{"compound": "Sc3Ir4Si4", "space_group": "Immm", "method": "r2SCAN meta-GGA", "theoretical fundamental gap including spin–orbit effects [eV]": 0.00}
{"compound": "Sr2Au3Zn2", "space_group": "Cmcm", "method": "r2SCAN meta-GGA", "electric field gradient (EFG) Vzz at zinc nuclei [×10²¹ V/m²]": -2.34, "η of the EFG at Zn": 0.63, "abs(CQ) for Zn [MHz]": 6.90, "maximum zinc nuclear quadrupole resonance (NQR) frequency [MHz]": 1.94}
{"compound": "HfAg3Zn12", "space_group": "P4/mmm", "method": "r2SCAN meta-GGA", "absorption cross section per particle volume (C_abs/V) for a small sphere immersed in water, 400 to 700 nm [μm²/μm³]": 11, "absorption cross section per particle volume (C_abs/V) for a small sphere immersed in water, 700 to 1350 nm [μm²/μm³]": 2.8}
{"compound": "CuZnTe2", "space_group": "R3m", "method": "r2SCAN+rVV10", "electronic density of states at the Fermi level N(EF) [per eV per atom]": 0.45}
{"compound": "TlLu2F7", "space_group": "Cmmm", "method": "r2SCAN shifted to the HSE06 gap", "photon energy at which the direct absorption coefficient reaches 1 μm⁻¹ [eV]": 6.83, "theoretical offset of the absorption onset above the band gap [eV]": 0.31, "photon energy at which the direct absorption coefficient reaches 10 μm⁻¹ [eV]": 7.12, "absorption coefficient at 589 nm from direct transitions [per μm]": 0.00, "theoretical maximum power conversion efficiency of a 0.5 μm thick solar cell from direct absorption [%]": 0.0}
{"compound": "Ga4SnS7", "space_group": "Pmn2_1", "method": "r2SCAN + spin-orbit coupling", "VB spin splitting [meV]": 6, "magnitude of the conduction-band spin splitting [meV]": 5}
{"compound": "Sc4GaAsSe2", "space_group": "P2/m", "method": "r2SCAN meta-GGA", "reflectance at 450 nm [%]": 35, "reflectance at 550 nm [%]": 38, "reflectance at 633 nm [%]": 41, "reflectance at 650 nm [%]": 41}
{"compound": "BaVOF4", "space_group": "Fdd2", "method": "r2SCAN+U shifted to the HSE06 gap", "photon energy at which the direct absorption coefficient reaches 1 μm⁻¹ [eV]": 4.51, "theoretical offset of the absorption onset above the band gap [eV]": 0.35, "photon energy at which the direct absorption coefficient reaches 10 μm⁻¹ [eV]": 6.72, "absorption coefficient at 589 nm from direct transitions [per μm]": 0.00, "theoretical maximum power conversion efficiency of a 0.5 μm thick solar cell from direct absorption [%]": 0.0}
{"compound": "MnTiNbSe4", "space_group": "P1", "method": "r2SCAN meta-GGA", "net spin moment [μB per atom]": 0.00}
{"compound": "AgSbF6 (silver hexafluoroantimonate(V))", "space_group": "Ia-3", "method": "r2SCAN meta-GGA", "bulk modulus [GPa]": 36}
{"compound": "Ta6VFe5", "space_group": "Cmmm", "method": "r2SCAN meta-GGA", "electronic density of states at the Fermi level N(EF) [per eV per atom]": 0.76}
{"compound": "GdPtSbO6", "space_group": "P312", "method": "r2SCAN meta-GGA", "elastic tensor component C11 [GPa]": 288, "elastic tensor component C12 [GPa]": 148, "elastic tensor component C13 [GPa]": 117, "elastic tensor component C33 [GPa]": 176, "elastic tensor component C44 [GPa]": 79.8, "elastic tensor component C15 [GPa]": 15.0}